Calculated properties

Within evGW0@PBEsol, orthorhombic K8NaLi3As4 (Imm2) is found to have a calculated VBM–CBM gap of 0.95 eV.